Formula	Symmetry	Case	Theory	Remark	Result
Mo2S3Te	C2/m, monoclinic	-	r2SCAN+D3(BJ)-ATM	-	volume 20.2 Å³ per atom
Co2Ge3(0 1 0) slab	C2/c, monoclinic	film 9.9 angstroms in thickness	r2SCAN+rVV10	-	surface energy 1.37 J/m²
Zn3Se2Te	P63mc, hexagonal	sulfur substituting for tellurium, 25% S doping	HSE06	-	lattice constant a 4.089 Å; lattice constant c 20.13 Å; mean distance from the doped site to its 4 nearest neighbours 2.428 Å; change in volume per atom -2.958 %
CaAlF6	Fm-3m	-	PBEsol	-	density of states within about 0.2 eV of the Fermi level 1.379 states/eV per atom; shear modulus (Hill average) 20.22 GPa; Young's modulus (Hill average) 54.66 GPa; elastic constant C11 149.3 GPa; elastic constant C12 17.51 GPa; elastic constant C44 6.51 GPa
MgZrIrAl(1 1 0) slab	F-43m, cubic	film 4.5 angstroms in thickness	HSEsol	-	theoretical band gap 0.26 eV
Rb2HgGeSe4(1 0 0) slab	I-4, tetragonal	film 15.5 angstroms in thickness	PET-OMat-S (machine-learned potential)	-	surface energy 0.11 J/m²
MgScAg2F7	Imm2	O substituting for F (site 1 of 6), 1 in 28	PBEsol	-	net spin moment of the cell 1 μB; largest spin moment on one atom 0.357 μB
Sc3Ir2Zn(1 1 0) slab	P4/mmm, tetragonal	film 9.0 angstroms in thickness	r²SCAN	doubtful	density of states within about 0.2 eV of the Fermi level 0.680 states/eV per atom
BaVNiP2	I-4m2, tetragonal	-	r²SCAN	-	lowest optical phonon at the zone centre (negative if imaginary) 85.55 cm⁻¹
TiNiSi	P-62m, hexagonal	-	r²SCAN	-	density of states within about 0.2 eV of the Fermi level 0.581 states/eV per atom
CoPt2O6	-	(10-10) film, about 13 Å thick (on the ordered crystal's own axes), with Se for the outermost O	HSE06	-	density of states within about 0.2 eV of the Fermi level 0.127 states/eV per atom; spin polarisation near the Fermi level -43.80 %; largest spin moment on one atom 3.121 μB
SnS2	I41/amd, tetragonal	iridium substituting for tin, 1 out of 8	r²SCAN	-	substitution energy 0.22 eV
Ba6Mg5Ag	Cmmm	(100) surface, 9.0 Å film	AM05	-	work function 1.25 eV
BaMnZnF6	P312	-	WC	-	largest spin moment on one atom 4.169 μB
CaMnRuSi2	I-4m2, tetragonal	-	PBEsol+DMFT	-	largest lasting moment of a d shell in the paramagnet 2.566 μB; largest instantaneous moment of a d shell 2.963 μB
KNaPdSe2	Cmc21	Ag substituting for Pd, 1 in 6	r²SCAN	-	net spin moment of the cell 1 μB; largest spin moment on one atom 0.183 μB
Sr2Au3Ag(0 1 0) slab	Cm, monoclinic	film 4.7 angstroms in thickness	HSE06	-	theoretical band gap 0.00 eV
ZrRh3Ge2	P63/mmc, hexagonal	-	r2SCAN+SOC	-	density of states within about 0.4 eV of the Fermi level 0.321 states/eV per atom
Mg5Y3	Cmmm, orthorhombic	zinc substituting for magnesium (site 3 of 3), 1 out of 20	HSE06	-	substitution energy -0.40 eV
HfTiTe2	P-62m, hexagonal	-	r2SCAN-L	-	density of states within about 0.4 eV of the Fermi level 0.407 states/eV per atom
Mg3Te2Se	Immm	-	LAK	-	volume 25.0 Å³ per atom
Sc3Co2Pd	P4/mmm, tetragonal	neutral antisite cobalt on the palladium sublattice, 24-atom simulation cell, with respect to the elemental phases	r²SCAN	-	defect formation energy 1.48 eV
LaYGeSe	R3m	Si substituting for Ge, 1 in 7	vdW-DF3-opt2	doubtful: it includes the strain energy of another functional's geometry	substitution energy 0.46 eV
CaLa3Rh4Sn8	Cm, monoclinic	-	PET-OMat-S (machine-learned potential)	-	volume 23.7 Å³ per atom
Y2NiZn	P4/mmm	(110) surface, 12.1 Å film	LDA	-	work function 3.56 eV
Chevrel-phase Mo3Se4	-	tellurium substituting for selenium (3-fold site), 3.12% Te doping	vdW-DF2	-	theoretical gap between filled and empty levels 0.000 eV
GaScInN3	Cc, monoclinic	-	SOGGA11	-	mean electron mass 0.31 electron masses
WReSSe3	Pmn21	sheet, 1 layer	TM	doubtful: it includes the strain energy of another functional's geometry	energy of formation -0.39 eV per atom
TiNi2Cu	P4/mmm, tetragonal	neutral antisite titanium on the nickel sublattice, 32 atoms/cell	r2SCAN+rVV10	-	density of states within about 0.4 eV of the Fermi level 0.519 states/eV per atom; spin polarisation near the Fermi level 12.35 %; net spin moment of the cell 3.321 μB; largest spin moment on one atom 1.038 μB
Hf2Ti2BiSb	I4mm	(100) surface, 5.9 Å film	HSE06	-	theoretical band gap 0.00 eV
CaPtGa5	P4/mmm, tetragonal	zinc substituting for gallium (12-fold site), 1 out of 20	PET-OMAD-S (machine-learned potential)	-	substitution energy 0.27 eV
Sr2Ni3(1 1 0) slab	Cmce, orthorhombic	film 4.5 angstroms in thickness	HSE12	-	theoretical band gap 0.00 eV